Computed values

1. rhombohedral CGaOSc(11-20) surface (#160): DD-RSH-CAM, with the vacuum from r2SCAN+rVV10 ionization energy (IE) calculated with the DD-RSH-CAM hybrid functional 3.97 eV, depth of the DD-RSH-CAM conduction band minimum below the vacuum level 1.89 eV